orthorhombic potassium niobate, under an applied pressure of 10 GPa | DFT-HSE06 | electron effective mass m* 0.44 m₀
Ba3MgTa2Se9 in P-3m1 | DFT-HSE06 | calculated E_g^dir 0.838 eV | orientationally averaged effective hole mass (harmonic average) 0.447 m₀